{"formula": "Cu2CdO4", "sg": "I41/a", "case": "Hg substituting for Cd, 1 in 4", "xc": "WC", "remark": "doubtful: it includes the strain energy of another functional's geometry", "substitutional energy [eV]": 1.41}
{"formula": "ScInGe2O7", "sg": "C2, monoclinic", "case": "Y_Sc, substituted fraction x = 1/4", "xc": "SOGGA", "remark": "doubtful: it includes the strain energy of another functional's geometry", "substitutional energy [eV]": -0.41}